Computed values

| Compound | Space group | System | Theory | Remark | Effective mass of electrons [m_e] |
|---|---|---|---|---|---|
| CsNa2Se4Ta | I-42m | - | mTASK | - | 1.36 |
| In2N4ScY | I-4m2 | - | DFT-PBEsol | - | 0.19 |
| Mg3O8Sn5 | Cmm2 | 2D form, 1 monolayer | rev-vdW-DF2 | - | 0.66 |
| Na3Cu3P2Se2S6 | P1 | - | DFT-PBEsol | - | 0.27 |
| Cd10S2Se5Te3 | Pm | - | DFT (r2SCAN) | - | 0.10 |
| OTeZr | P4/nmm | - | r2SCAN+D3(BJ) | - | 1.03 |
| K2O8PbW2 | R-3m | - | r2SCAN+rVV10 | - | 1.55 |
| LiSrMgSiN3 | C2/m | - | hybrid DFT (HSE06) | - | 0.40 |
| FeHf2PdSb2 | I-42d | - | DFT (r2SCAN) | - | 0.91 |
| F6MnTi | Fm-3m | - | HISS | doubtful | 3.83 |
| K5P2Rb | P3m1 | - | r2SCAN+D3(BJ)-ATM | - | 0.19 |
| AgAuCl4 | C2/c | sheet, 1 layer | rVV10 | - | 2.45 |
| YSc2InN4 | P2/m | - | WC | - | 0.28 |
| CaO8SrU2 | P2/m | - | rMS-RPBEl | doubtful | 4.22 |
| MgCd3Se4 | P-43m | - | WC | - | 0.09 |
| BiGaPt2Zr2 | I-42d | - | DFT (LDA) | - | 0.82 |